Calculated properties

| compound | case | method | remark | ¹⁷O quadrupolar coupling constant C_Q [MHz] | asymmetry parameter of the nuclear quadrupole interaction |
|---|---|---|---|---|---|
| amorphous In-Ga-O with In:Ga = 2:1 | O atom (bonded to 2 In and 1 Ga; 3.29 Å from the defect) at an O vacancy holding two H (charge +2; as one H on metal and a hydroxyl; the missing O was bonded to 2 In and 1 Ga; nearest metals Ga at 1.9 Å, In at 2.2 Å, In at 2.2 Å, In at 3.4 Å and In at 3.7 Å) | r²SCAN | such values missed their lab check; a learned potential made the glass | -4.73 | 0.80 |